First-principles data

compound & symmetry & system & theory & remark & result \\
\hline
Pb2CdBeTe4 & P3m1 & - & HSE06 & - & calculated bandgap energy 0.92 eV \\
ordered Ti$_{2}$MnRh$_{2}$AuAl$_{1.5}$Ga$_{0.5}$ & Fmm2, orthorhombic & -3% uniaxial strain along [010] & PET-OMAD-S (machine-learned potential) & - & E$_{strained}$ − E$_{unstrained}$ 7.801 meV atom⁻¹; σ (uniaxial, tension positive) -5.615 GPa \\
ordered LaBi$_{2}$O$_{4}$Br$_{0.5}$Cl$_{0.5}$ & I4/mmm, tetragonal & - & MS0 & doubtful: it includes the strain energy of another functional's geometry & ΔE$_{f}$ -2.06 eV atom⁻¹ \\
Sn$_{3}$O$_{4}$ & P2$_{1}$/c, monoclinic & - & LAK & - & electron effective mass 0.53 m₀ \\
IrBiSe & P2$_{1}$3, cubic & -0.8% uniaxial strain along [111] & GLLB-SC & - & calculated direct gap E$_{g}$,dir 1.265 eV \\
Hg3ZnTe4 & Pc & - & Stillinger-Weber (force field) & - & Voigt–Reuss–Hill shear modulus 15.83 GPa; E$_{Hill}$ 42.51 GPa; maximum phonon frequency at Γ (simulation cell) 256.7 cm^-1; relative energy vs. I$\bar{4}$2m ordering 1.853 meV atom⁻¹; Poisson's ratio (Hill) 0.343; longitudinal wave speed c$_{L}$ in a polycrystal 2.955 km s⁻¹ \\
Ti$_{6}$MnCo & I4/mmm, tetragonal & - & SevenNet-0 (machine-learned potential) & without LO-TO splitting & ω$_{max}$(Γ) 235 cm^-1 \\
InAl$_{5}$P$_{2}$As$_{4}$ & P3m1, trigonal & at 2 GPa & PBEsol & - & electron effective mass 0.34 m₀ \\